Computed values

crystal	functional	remark	reaction enthalpy at 298 K [eV]
reaction Mo(N(CH3)2)4(g) + 8 N2O(g) → Mo(s) + 8 CO(g) + 12 H2(g) + 10 N2(g)	ωB97M-V with measured sublimation enthalpies	this method missed its lab check	-17.08
reaction Ru(C2H5)Cp(CO)2(g) + 19/3 O3(g) → Ru(s) + 7 CO2(g) + 2 CO(g) + 5 H2O(g)	ωB97M(2) with measured sublimation enthalpies	the same calculation in ωB97M-V missed its lab check	-51.72